Computed values

| compound | system | functional | remark | result |
|---|---|---|---|---|
| amorphous oxide of In and Ga in the atomic ratio 1:1 | O atom (neighbours Ga at 1.92 Å (which has 5 O), In at 2.08 Å (5 O), In at 2.10 Å (5 O)), defect-free, quenched sample 6, 1 eV broadening, energy scale calibrated to ZnO's measured peak | r2SCAN with half a core hole | such values missed their lab check; a learned potential made the glass | X-ray absorption onset E_onset at the O K edge (0.25 Mb criterion) 531.35 eV; E_centroid (O K-edge XAS, 528–548 eV) 538.83 eV; 1st peak energy in O K-XANES (of 2 peaks) 533.5 eV; position of the 2nd of 2 oxygen K-edge absorption peaks 540.1 eV |
| amorphous oxide of Ga and Zn in the atomic ratio 1:2 | O atom (of those within 4 Å) whose 1s level changes most at an O vacancy (charge +2) | r2SCAN with a full core hole | such values missed their lab check; a learned potential made the glass; most sites include a lasting rearrangement of the glass | site-averaged oxygen K-edge X-ray absorption onset for the 6 atoms bound to 1 gallium and 2 zinc (taken at 0.25 Mb after 1 eV broadening and calibration to the experimental peak of ZnO) 531.77 eV; site-averaged oxygen K-edge X-ray absorption onset for the 10 atoms bound to 1 gallium and 3 zinc (taken at 0.25 Mb after 1 eV broadening and calibration to the experimental peak of ZnO) 532.25 eV; spectral center of mass of the oxygen K-edge XAS within 528–548 eV, after 1 eV broadening and alignment to the measured ZnO peak, mean over 31 sites 538.62 eV; O K-edge absorption centroid (528–548 eV, 1 eV broadening, calibrated to the measured ZnO peak, minimum over 31 sites) 538.13 eV; O K-edge absorption centroid (528–548 eV, 1 eV broadening, calibrated to the measured ZnO peak, maximum over 31 sites) 539.08 eV; 1σ scatter in the centre of gravity of the oxygen K-edge absorption among 31 sites 0.22 eV |
| amorphous indium gallium zinc oxide with an atomic ratio of In:Ga:Zn = 2:1:1 | O atom (neighbours Ga at 1.87 Å (which has 4 O), Ga at 1.92 Å (4 O), In at 2.15 Å (6 O)), defect-free, quenched sample 7, 1 eV broadening, energy scale calibrated to ZnO's measured peak | LAK with a full core hole on r2SCAN geometries | such values missed their lab check; a learned potential made the glass | X-ray absorption onset E_onset at the O K edge (0.25 Mb criterion) 532.15 eV; E_centroid (O K-edge XAS, 528–548 eV) 538.28 eV; 1st peak energy in O K-XANES (of 2 peaks) 533.8 eV; position of the 2nd of 2 oxygen K-edge absorption peaks 539.0 eV |
| amorphous oxide of In and Ga in the atomic ratio 1:2 | O atom (neighbours In at 2.11 Å (which has 6 O), In at 2.20 Å (5 O), In at 2.24 Å (5 O), In at 2.29 Å (6 O)), defect-free, quenched sample 2, 1 eV broadening, energy scale calibrated to ZnO's measured peak | r2SCAN with a full core hole | such values missed their lab check; a learned potential made the glass | X-ray absorption onset E_onset at the O K edge (0.25 Mb criterion) 531.44 eV; E_centroid (O K-edge XAS, 528–548 eV) 538.31 eV; 1st peak energy in O K-XANES (of 4 peaks) 532.9 eV; position of the 2nd of 4 oxygen K-edge absorption peaks 535.8 eV; O K-edge photoabsorption peak location (no. 3 of 4) 539.6 eV; photon energy of the 4th of 4 absorption maxima at the oxygen K edge 544.7 eV |